We ran r2SCAN with spin–orbit coupling on NbCoGa2 in P4/mmm, no. 123 and found that its magnetic anisotropy constant is -0.12 MJ/m³ and its magnetic anisotropy energy is -0.043 meV per magnetic atom.
When MgScVO4 in C2/m, no. 12 is calculated with r2SCAN with spin–orbit coupling, the magnetic anisotropy constant is 0.088 MJ/m³ and the magnetic anisotropy energy is 0.044 meV per magnetic atom.
When Fe2NbGa in P4/mmm, no. 123 is calculated with r2SCAN with spin–orbit coupling, the magnetic anisotropy constant is 1.03 MJ/m³ and the magnetic anisotropy energy is 0.18 meV per magnetic atom.
When VPdAu6 in P4/mmm is calculated with r2SCAN with spin–orbit coupling, the magnetic anisotropy constant is 0.51 MJ/m³ and the magnetic anisotropy energy is 0.43 meV per magnetic atom.
When L10 MnGa in P4/mmm is calculated with r2SCAN with spin–orbit coupling, the magnetic anisotropy constant is -0.58 MJ/m³ and the magnetic anisotropy energy is -0.10 meV per magnetic atom. In experiments on MnGa (L1_0, P4/mmm), the magnetic anisotropy constant is 2.17 MJ/m³ (perpendicular anisotropy, highest reported value).
When LiCmCl4 in I41/a, no. 88 is calculated with r2SCAN with spin–orbit coupling, the magnetic anisotropy constant is 0.61 MJ/m³ and the magnetic anisotropy energy is 0.54 meV per magnetic atom.
When NbCoNiGa in F-43m, no. 216 is calculated with r2SCAN with spin–orbit coupling, the magnetic anisotropy constant is -0.30 MJ/m³ and the magnetic anisotropy energy is -0.097 meV per magnetic atom.
We ran r2SCAN with spin–orbit coupling on LaCo5 in Imma and found that its magnetic anisotropy constant is 1.18 MJ/m³, its magnetic anisotropy energy is 0.13 meV per magnetic atom, its magnetic anisotropy field is 2.9 T, its magnetic hardness parameter is 1.19 and its bound on the energy product is 209 kJ/m³. In experiments on LaCo5 (CaCu5 type, P6/mmm), the magnetic anisotropy constant is 6.3 MJ/m³.
When AlTiV2O6 in R3, no. 146 is calculated with r2SCAN with spin–orbit coupling, the magnetic anisotropy constant is -0.25 MJ/m³ and the magnetic anisotropy energy is -0.078 meV per magnetic atom.
We ran r2SCAN with spin–orbit coupling on TaCoAs in Pnma, no. 62 and found that its magnetic anisotropy constant is 0.94 MJ/m³, its magnetic anisotropy energy is 0.24 meV per magnetic atom, its magnetic anisotropy field is 11 T, its magnetic hardness parameter is 4.87 and its bound on the energy product is 10 kJ/m³.
When Sr2CoIr in R3m, no. 160 is calculated with r2SCAN with spin–orbit coupling, the magnetic anisotropy constant is 3.21 MJ/m³ and the magnetic anisotropy energy is 2.4 meV per magnetic atom.
We ran r2SCAN with spin–orbit coupling on MnAl in Pnma and found that its magnetic anisotropy constant is 0.15 MJ/m³, its magnetic anisotropy energy is 0.026 meV per magnetic atom, its magnetic anisotropy field is 0.29 T, its magnetic hardness parameter is 0.34 and its bound on the energy product is 234 kJ/m³. In the lab, MnAl (L1_0) shows a magnetic anisotropy constant of 1.7 MJ/m³ (298 K, uniaxial constant Ku).
When LaFe2P2 in I4/mmm, no. 139 is calculated with r2SCAN with spin–orbit coupling, the magnetic anisotropy constant is 0.095 MJ/m³ and the magnetic anisotropy energy is 0.025 meV per magnetic atom.
We ran r2SCAN with spin–orbit coupling on Sc4Mg3Co in P4/mmm, no. 123 and found that its magnetic anisotropy constant is -0.027 MJ/m³ and its magnetic anisotropy energy is -0.029 meV per magnetic atom.
When MnFe2 in Cmcm is calculated with r2SCAN with spin–orbit coupling, the magnetic anisotropy constant is 0.54 MJ/m³, the magnetic anisotropy energy is 0.044 meV per magnetic atom, the magnetic anisotropy field is 0.49 T, the magnetic hardness parameter is 0.30 and the bound on the energy product is 893 kJ/m³.
When Zr4FeIr in I422, no. 97 is calculated with r2SCAN with spin–orbit coupling, the magnetic anisotropy constant is 1.29 MJ/m³ and the magnetic anisotropy energy is 0.96 meV per magnetic atom.